{"compound": "NiPd2O5", "space_group": "P-1", "method": "r²SCAN+U", "density [g/cm3]": 6.68, "energy above the convex hull of competing phases [meV per atom]": 16}